triclinic Cs9K3Mn2O24W4 [P-1] / r2SCAN+U / compression modulus: 24 GPa
cubic Ca3Pd17Sr4 [P-43m] / DFT (r2SCAN) / net magnetic moment μ: 0.0 Bohr magnetons per atom
(112) monoclinic CdF6HgK2 surface [P21/c] / r2SCAN+rVV10 / surface energy σ: 0.5 J/m2
BaSc3Os2Ge [P4/nmm] / DFT (r2SCAN) / volumetric mass density: 7.88 g/cm3 / energy relative to competing phases: 29 meV/atom / cohesive energy: 5.47 eV atom⁻¹ / N(E_F): 0.55 per eV per atom
tetragonal AsMoSnV2W13 [I4mm] / DFT (r2SCAN) / volumetric mass density: 15.82 g/cm3 / cohesive energy: 6.96 eV atom⁻¹ / N(E_F): 0.426 per eV per atom
hexagonal MgMn6Si2Sn4 [P6/mmm] / DFT (r2SCAN) / formation energy from the elements: -0.1 eV atom⁻¹
monoclinic Tl(OH)F2·H2O [Cm] / r2SCAN+rVV10 / formation energy from the elements: -1.4 eV atom⁻¹
tetragonal Au2F8Sr [P4/nnc] / r2SCAN+rVV10 / formation energy from the elements: -2.1 eV atom⁻¹